[PBEsol] Ag2GeS2Te (Imm2), under +4.5% shear between [001] and [100]: strain energy per atom = 2.923 meV per atom, shear stress τ = 0.859 GPa
[HISS] palladium bismuth telluride (Pd2BiTe) (P-6m2), under uniaxial strain of +2.4% in the [1-100] direction: mean atomic volume = 21.8 Å^3/atom
[MACE-MPA-0 (machine-learned potential)] intermetallic LaPt2Zn2 (P4/mmm): Hill-averaged shear modulus GH = 29.36 GPa, modulus of elasticity (Hill average) = 79.95 GPa, C11 = 136.4 GPa, C12 = 46.54 GPa, C13 = 87.27 GPa, C33 = 199.3 GPa
[HSE06] Zn4SeTe2S (Cm), under uniaxial strain of +0.8% in the [001] direction: longest Zn–X distance (X = first-shell neighbor) = 2.670 Å, average Poisson strain = -0.215 %
[r²SCAN] intermetallic Sr2AuSn (Amm2): formation energy from the elements = -0.72 eV atom⁻¹
[HSE12s] intermetallic Au3Cu (P21/m): DOS within ~0.4 eV of EF = 0.227 states/eV per atom
[MACE-MPA-0 (machine-learned potential)] iridium cobalt nickel germanide (IrCo3Ni4Ge4) (P3m1): C11 = 245.8 GPa, C12 = 207.2 GPa, C13 = 122.3 GPa, C33 = 181.0 GPa, C44 = 27.20 GPa
[HSE06] Sr2Cu2MgO2Se2 (I4/mmm), 16 GPa: volume change = -14.28 %
[LDA] intermetallic Li4IrAuIn2 (P-6m2), keeping the Mg4IrAuIn2 lattice (remark: doubtful): DOS within ~0.2 eV of EF = 0.511 states/eV per atom
[PBEsol] intermetallic Co2Pt2PdNi (P4mm), biaxially strained by +0.75% in the (001) plane: DOS within ~0.2 eV of EF = 1.132 states/eV per atom, degree of spin polarisation around EF = -61.38 %, largest on-site spin moment = 1.901 μ_B, strain energy per atom = 1.521 meV per atom, half-trace of the in-plane stress tensor (compression negative) = 2.422 GPa
[HISS] CaCo2AsP (I4mm): magnetic moment per atom = 0.34 μ_B/atom
[GW (G₀W₀@r2SCAN)] CdB2O4 (I4/m), under uniaxial strain of -2.4% in the [001] direction: calculated Eg (direct) = 5.869 eV